First-principles data

[r²SCAN] CaMn2P2 [#164]: Weiss temperature θ_W = -2060 K
[r²SCAN] Sc2NiPt2 [Immm]: real relative permittivity (n² − k²) at 633 nm = -1.2, imaginary part of the dielectric function at 633 nm = 22
[r²SCAN+rVV10] C26H16N8O2 [#2]: elastic modulus c24 = -6.1 GPa, elastic modulus c25 = 2.8 GPa, elastic modulus c26 = 4.6 GPa, elastic modulus c34 = -4.5 GPa, elastic modulus c35 = 4.6 GPa, elastic modulus c36 = 5.6 GPa
[r²SCAN] Fe3Co [#166]: mean atomic volume = 11.5 Å³ per atom